Computed values

According to DFT-r2SCAN, Zr2Co2Ag in P4/mbm has a density of states at the Fermi level of 0.68 per eV per atom.
According to DFT-r2SCAN, Y4Pt2Ag in R-3m has a density of states at the Fermi level of 0.66 per eV per atom.